formula  system  functional  remark  shift in the top-electrode electron injection barrier, referenced to the stoichiometric interface [eV]
(001)-oriented polar orthorhombic Hf0.5Zr0.5O2 (space group Pca2_1) between short-circuited (110)-oriented molybdenum electrodes  8 cation planes thick, ordered alloy, bcc Mo strained to fit the film, single domain, polarization counted from cubic fluorite, with Si in place of all the outermost cations at its top interface, polarized away from the top interface  r2SCAN+rVV10  not checked against measurements  0.10
a shorted capacitor of polar (Pca21) Hf0.5Zr0.5O2 (001) between Ti-ended TiN(111) electrodes  8 cation planes thick, ordered alloy, rock-salt TiN strained to fit the film, single domain, polarization counted from cubic fluorite, with Si in place of all the outermost cations at its top interface, polarized toward the top interface  PBEsol on r2SCAN+rVV10 geometries  not checked against measurements; an interface reacted; the reference film became distorted at an interface  0.01
(001)-oriented polar orthorhombic ZrO2 (space group Pca2_1) between short-circuited (110)-oriented molybdenum electrodes  8 cation planes thick, bcc Mo strained to fit the film, abrupt single-domain model, polarization counted from cubic fluorite, with 1/2 F added for each outermost cation at its top interface, polarized away from the top interface  r2SCAN+rVV10  not checked against measurements  0.04